First-principles data

Compound, Case, Functional, Remark, Result
Rh incorporated at one Si lattice site in the surface plane of CoSi(100) with mixed Co–Si termination, -, RPBE on rescaled rev-vdW-DF2 geometries, the same calculation in rev-vdW-DF2 missed its lab check on pure metals; the clean slab may be magnetic, "ΔE_sub (Rh from Rh(s), Si to Si(s)) 1.55 eV"
Ni in place of one Si atom 2.6 Å below the Si/Ti-terminated Ti5Si3(0001) surface, -, RPBE on rescaled rev-vdW-DF2 geometries, the same calculation in rev-vdW-DF2 missed its lab check on pure metals, substitution energy relative to bulk Si and ferromagnetic bulk Ni 1.26 eV; energy change on moving the impurity to this site from an equivalent site 5.1 Å below the surface -0.29 eV
Nb in place of one Ni atom 3.3 Å below the Ni/Si-terminated NiSi(010) surface, axes b < a < c, RPBE on rescaled rev-vdW-DF2 geometries, the same calculation in rev-vdW-DF2 missed its lab check on pure metals, "reaction energy for substituting Nb for Ni, consuming solid Nb and forming ferromagnetic solid Ni 1.66 eV; energy change on moving the impurity to this site from an equivalent site 5.0 Å below the surface -0.16 eV"
one B atom filling a single Ti vacancy 0.8 Å beneath the Si/Ti-terminated (210) facet of TiSi, "axes b < c < a, B relaxes off the site", rev-vdW-DF2, this method missed its lab check on pure metals, "B-on-Ti defect formation energy E_f (chemical potentials: gas-phase BH3 − 3/2 H2 for B, elemental solid for Ti) 1.99 eV; energy change on moving the impurity to this site from an equivalent site 5.1 Å below the surface -0.67 eV"
Ag substituting for one Al atom at a depth of 2.9 Å in Al-terminated NiAl(100), -, rev-vdW-DF2, this method missed its lab check on pure metals; the clean slab may be magnetic, "ΔE_sub (Ag from Ag(s), Al to Al(s)) 1.27 eV"
Pt in place of one Zr atom 4.3 Å below the Si-terminated ZrSi2(021) surface, axes c < a < b, rev-vdW-DF2, this method missed its lab check on pure metals, "ΔE_sub (Pt from Pt(s), Zr to Zr(s)) 2.95 eV; energy change on moving the impurity to this site from an equivalent site 4.6 Å below the surface 0.20 eV"
"ε-TaN(10-11), N-terminated, with one N at 0.8 Å depth replaced by Br", Br relaxes off the site, BEEF-vdW on rescaled rev-vdW-DF2 geometries, "the same calculation in rev-vdW-DF2 missed its lab check on pure metals; metastable, as the impurity lies lower away from the site", "substitutional formation energy of Br on the N site, referenced to HBr(g) − ½ H2 for Br and NH3(g) − 3/2 H2 for N -0.34 eV; energy change on moving the impurity to this site from an equivalent site 4.8 Å below the surface -7.98 eV"
Zn in place of one Si atom 5.1 Å below the Si-terminated C49-TiSi2(021) surface, axes a < c < b, BEEF-vdW on rescaled rev-vdW-DF2 geometries, the same calculation in rev-vdW-DF2 missed its lab check on pure metals; the real surface would probably be partly covered by its own adatoms, "ΔE_sub (Zn from Zn(s), Si to Si(s)) 0.58 eV"
Y substituting for Ta in amorphous Ta75Si25, mean over sites, RPBE on r²SCAN geometries, not checked against measurements; a learned potential made the glass, "ΔE_sub, reference: bulk Y, bulk Ta 1.82 eV"
In substituting for one N atom 4.3 Å below the (100) surface of TiN, -, rev-vdW-DF2, "this method missed its lab check on pure metals; run without spin, though it may be magnetic", "N→In substitution energy, In from gaseous InH3 minus 3/2 H2, N to gaseous NH3 minus 3/2 H2 8.56 eV"
single Pd-for-Mo substitution 2.4 Å deep in the Si-terminated (10-11) slab of hexagonal MoSi2, -, RPBE on rescaled rev-vdW-DF2 geometries, the same calculation in rev-vdW-DF2 missed its lab check on pure metals, "ΔE_sub (Pd from Pd(s), Mo to Mo(s)) 0.73 eV; energy change on moving the impurity to this site from an equivalent site 4.6 Å below the surface -0.64 eV"
Sn on Ru's site in amorphous Ru46W28N26, mean over sites, PBEsol on r²SCAN geometries, not checked against measurements; a learned potential made the glass; only 2 sites gave a value, "ΔE_sub, reference: bulk Sn, bulk Ru 0.02 eV"
substitutional Rh at a site 2.5 Å below the Cu(110) surface, -, r²SCAN+rVV10 on rescaled rev-vdW-DF2 geometries, the same calculation in rev-vdW-DF2 missed its lab check on pure metals, "ΔE_sub (Rh from Rh(s), Cu to Cu(s)) 0.13 eV; energy change on moving the impurity to this site from an equivalent site 3.7 Å below the surface 0.20 eV"
Si-terminated tetragonal WSi2(112) with one W atom 5.1 Å below the surface replaced by Ir, -, RPBE on rescaled rev-vdW-DF2 geometries, the same calculation in rev-vdW-DF2 missed its lab check on pure metals, "ΔE_sub (Ir from Ir(s), W to W(s)) 0.08 eV"
H substituting for one Si atom at a depth of 4.5 Å in Si-terminated IrSi(011), "axes b < a < c, H sits at the side of the vacancy, whose formation is included", r²SCAN+rVV10 on rescaled rev-vdW-DF2 geometries, "the same calculation in rev-vdW-DF2 missed its lab check on pure metals; a whole plane shifted sideways, so it may depend on the slab's size", "substitution energy of H for Si, H from gaseous ½ H2, Si returned to solid Si 2.85 eV"
one rhodium atom incorporated on the cobalt sublattice of CoSi2 at 1.9 Å below the Co/Si-terminated (110) face, -, r²SCAN+rVV10 on rescaled rev-vdW-DF2 geometries, the same calculation in rev-vdW-DF2 missed its lab check on pure metals, "reaction energy for substituting Rh for Co, consuming solid Rh and forming ferromagnetic solid Co -0.06 eV; energy change on moving the impurity to this site from an equivalent site 3.8 Å below the surface 0.11 eV"
Mg substituting for W in amorphous W50Si20N30, mean over sites, PBEsol on r²SCAN geometries, not checked against measurements; a learned potential made the glass, "ΔE_sub, reference: bulk Mg, bulk W 0.20 eV"
La substituting for Ru in amorphous Ru50Ti50, mean over sites, r2SCAN, not checked against measurements; a learned potential made the glass, "ΔE_sub, reference: bulk La, bulk Ru 2.37 eV"
Re substituting for Ru in amorphous Ru37Ta37N26, mean over sites, r2SCAN, not checked against measurements; a learned potential made the glass; only 2 sites gave a value, "ΔE_sub, reference: bulk Re, bulk Ru 0.37 eV"
Sc substituting for one Al atom at a depth of 5.8 Å in Al-terminated RuAl(100), -, BEEF-vdW on rescaled rev-vdW-DF2 geometries, the same calculation in rev-vdW-DF2 missed its lab check on pure metals, "ΔE_sub (Sc from Sc(s), Al to Al(s)) 0.25 eV"
Si-terminated NbSi2(10-12) with one Si atom in the surface plane replaced by Ir, Ir relaxes off the site, r²SCAN+rVV10 on rescaled rev-vdW-DF2 geometries, the same calculation in rev-vdW-DF2 missed its lab check on pure metals, "ΔE_sub (Ir from Ir(s), Si to Si(s)) 1.48 eV; energy change on moving the impurity to this site from an equivalent site 4.1 Å below the surface -0.06 eV"
Sc substituting for one Al atom at a depth of 1.1 Å in Al-terminated Al3Ta(110), -, rev-vdW-DF2, this method missed its lab check on pure metals, "ΔE_sub (Sc from Sc(s), Al to Al(s)) 0.48 eV; energy change on moving the impurity to this site from an equivalent site 4.0 Å below the surface -0.11 eV"
K on Ru's site in amorphous Ru50Zr50, mean over sites, PBEsol on r²SCAN geometries, not checked against measurements; a learned potential made the glass, "ΔE_sub, reference: bulk K, bulk Ru 4.33 eV"
substitutional Rh atom in the topmost atomic layer of the stepped Ir(211) surface, -, r²SCAN+rVV10 on rescaled rev-vdW-DF2 geometries, the same calculation in rev-vdW-DF2 missed its lab check on pure metals, "ΔE_sub (Rh from Rh(s), Ir to Ir(s)) -0.35 eV; energy change on moving the impurity to this site from an equivalent site 4.6 Å below the surface -0.27 eV"
H in place of one Nb atom 2.2 Å below the Nb(110) surface, "H sits at the side of the vacancy, whose formation is included", BEEF-vdW on rescaled rev-vdW-DF2 geometries, "the same calculation in rev-vdW-DF2 missed its lab check on pure metals; metastable, as a structure with a displaced host atom lies over 1 eV lower", "substitution energy of H for Nb, H from gaseous ½ H2, Nb returned to solid Nb 2.40 eV; energy change on moving the impurity to this site from an equivalent site 4.6 Å below the surface 0.16 eV"
Bi substituting for Ru in amorphous Ru37Ta37N26, mean over sites, RPBE on r²SCAN geometries, not checked against measurements; a learned potential made the glass; only 2 sites gave a value, "ΔE_sub, reference: bulk Bi, bulk Ru 1.86 eV"
In substituting for Ta in amorphous Ta4N, mean over sites, r2SCAN, not checked against measurements; a learned potential made the glass, "ΔE_sub, reference: bulk In, bulk Ta 1.56 eV"
Ge on Ta's site in amorphous TaB2, mean over sites, PBEsol on r²SCAN geometries, not checked against measurements; a learned potential made the glass, "ΔE_sub, reference: bulk Ge, bulk Ta 3.67 eV"
ferromagnetic Ni(100) slab with one Ag-for-Ni substitution 3.4 Å below the surface, -, RPBE on rescaled rev-vdW-DF2 geometries, the same calculation in rev-vdW-DF2 missed its lab check on pure metals, "reaction energy for substituting Ag for Ni, consuming solid Ag and forming ferromagnetic solid Ni 1.11 eV; energy change on moving the impurity to this site from an equivalent site 5.2 Å below the surface 0.00 eV"
zinc replacing one host atom in the outermost plane of the titanium (0001) surface, -, BEEF-vdW on rescaled rev-vdW-DF2 geometries, "the same calculation in rev-vdW-DF2 missed its lab check on pure metals; magnetic, but relaxed without spin", "ΔE_sub (Zn from Zn(s), Ti to Ti(s)) -0.91 eV; energy change on moving the impurity to this site from an equivalent site 4.5 Å below the surface -0.58 eV"
Re substituting for Ni in amorphous Ni55W45, mean over sites, r2SCAN, not checked against measurements; a learned potential made the glass, "ΔE_sub, reference: bulk Re, bulk Ni 0.25 eV"
substitutional Ir at a site 4.6 Å below the Ru(10-10) surface, -, BEEF-vdW on rescaled rev-vdW-DF2 geometries, the same calculation in rev-vdW-DF2 missed its lab check on pure metals, "ΔE_sub (Ir from Ir(s), Ru to Ru(s)) -0.22 eV"